Formula; System; Method; Remark; Energy of the +2/0 charge transition level above the valence-band maximum of silicon [eV]
N dangling bond (back-bonded to two Si atoms) with added H near the Si3N4/Si(001) interface; at a depth of 0.7 Å in the Si from interface 1; TASK; "one site in one model; one charge is only metastable; a lower structure may be missing; includes a wider rearrangement of the stack; the same calculation in HSE06 missed its lab check"; -0.29
O vacancy near the interfaces of HfO2 over SiO2 on Si(110); 0.6 Å into the amorphous SiO2 from interface 2, the first interface of SiO2 with HfO2, at a site bonded to 2 Hf + 1 Si; TASK; "one site in one model; not converged with the cell's size; the same calculation in HSE06 missed its lab check"; 0.67